Al(CH3CH(CH2)CH3)Cp adsorbed on Al-terminated Al3Ta(110)
functional: rev-vdW-DF2
shortest bond from adsorbate Al to surface Ta: 2.72 Å
shortest bond from adsorbate Al to surface Al: 2.77 Å
shortest bond from adsorbate C to surface Al: 2.42 Å
longest Al-C bond length within the adsorbate: 2.49 Å
longest C-C bond length within the adsorbate: 1.54 Å